DFT results

[SevenNet-0 (machine-learned potential)] beta-silicon carbide, (110) slab, 6.2 Å slab, dangling bonds saturated with H: surface energy relative to the bulk and H2 molecules = -0.185 J/m²
[SCAN] GeSi3 (space group Pmc21), (010) surface, 20.1 Å film, hydrogen-capped (remark: doubtful: it includes the strain energy of another functional's geometry): surface energy relative to the bulk and H2 molecules = 0.225 J/m²
[PET-MAD-S 1.6 (machine-learned potential)] R8 Ge (space group R-3), (10-10) surface, 3.6 Å film, hydrogen-capped: surface energy relative to the bulk and H2 molecules = 0.324 J/m²
[PBE] Si (space group Ia-3), (110) surface, 7.1 Å film, hydrogen-capped: surface energy relative to the bulk and H2 molecules = 0.094 J/m²
[PBE] Sn2GeSi (space group C2/m), (001) surface, 22.5 Å film, hydrogen-capped: surface energy relative to the bulk and H2 molecules = 0.710 J/m²
[PBE] Ge2Sn (space group #164), (11-20) slab, 6.4 Å slab, dangling bonds saturated with H: surface energy relative to the bulk and H2 molecules = 0.363 J/m²
[PET-OMat-S (machine-learned potential)] GeSi (space group #44), (100) slab, 5.9 Å slab, dangling bonds saturated with H: surface energy relative to the bulk and H2 molecules = 0.160 J/m²
[WC] Ge3SiSn2 (space group #156), (11-20) slab, 4.2 Å slab, dangling bonds saturated with H (remark: doubtful: it includes the strain energy of another functional's geometry): surface energy relative to the bulk and H2 molecules = 0.204 J/m²
[PBEsol] SiSn (space group #186), (11-20) slab, 6.3 Å slab, dangling bonds saturated with H: surface energy relative to the bulk and H2 molecules = 0.309 J/m²
[PBEsol] Si5Sn (space group #44), (010) slab, 11.9 Å slab, dangling bonds saturated with H: surface energy relative to the bulk and H2 molecules = 0.186 J/m²
[RPBE] Ge3Si2Sn (space group #119), (100) slab, 6.1 Å slab, dangling bonds saturated with H (remark: doubtful: it includes the strain energy of another functional's geometry): surface energy relative to the bulk and H2 molecules = 0.147 J/m²
[PBE] Ge3Si (space group #156), (11-20) slab, 6.0 Å slab, dangling bonds saturated with H: surface energy relative to the bulk and H2 molecules = 0.282 J/m²
[PBEsol] diamond cubic tin, (111) slab, 11.3 Å slab, dangling bonds saturated with H: surface energy relative to the bulk and H2 molecules = 0.387 J/m²
[WC] zinc-blende SnC (space group F-43m), (110) surface, 7.1 Å film, hydrogen-capped (remark: doubtful: it includes the strain energy of another functional's geometry): surface energy relative to the bulk and H2 molecules = -0.302 J/m²
[PBE] Ge5Si (space group #44), (100) slab, 4.0 Å slab, dangling bonds saturated with H (remark: doubtful: it includes the strain energy of another functional's geometry): surface energy relative to the bulk and H2 molecules = 0.303 J/m²
[MACE-MPA-0 (machine-learned potential)] Ge2SiSn (space group #160), (11-20) slab, 8.4 Å slab, dangling bonds saturated with H: surface energy relative to the bulk and H2 molecules = 0.202 J/m²
[SevenNet-l3i5 (machine-learned potential)] Si3Sn (space group #51), (001) slab, 11.4 Å slab, dangling bonds saturated with H: surface energy relative to the bulk and H2 molecules = 0.831 J/m²
[PBE] Ge4SiSn (space group #156), (11-20) slab, 6.1 Å slab, dangling bonds saturated with H: surface energy relative to the bulk and H2 molecules = 0.284 J/m²
[MACE-MPA-0 (machine-learned potential)] 4H diamond (carbon) (space group #194), (0001) slab, 16.5 Å slab, dangling bonds saturated with H: surface energy relative to the bulk and H2 molecules = -1.808 J/m²
[r2SCAN] Ge2Si (space group #74), (100) slab, 5.9 Å slab, dangling bonds saturated with H: surface energy relative to the bulk and H2 molecules = 0.264 J/m²
[PBE] Ge3Sn (space group #164), (10-10) slab, 7.2 Å slab, dangling bonds saturated with H (remark: doubtful: it includes the strain energy of another functional's geometry): surface energy relative to the bulk and H2 molecules = 0.328 J/m²
[AM05] Ge2Si3 (space group C2/m), (001) surface, 16.0 Å film, hydrogen-capped (remark: doubtful: it includes the strain energy of another functional's geometry): surface energy relative to the bulk and H2 molecules = 0.325 J/m²
[PBE] Si2Sn (space group #44), (010) slab, 12.4 Å slab, dangling bonds saturated with H: surface energy relative to the bulk and H2 molecules = 0.293 J/m²
[RPBE] GeSn (space group #166), (0001) slab, 21.2 Å slab, dangling bonds saturated with H (remark: doubtful: it includes the strain energy of another functional's geometry): surface energy relative to the bulk and H2 molecules = 0.327 J/m²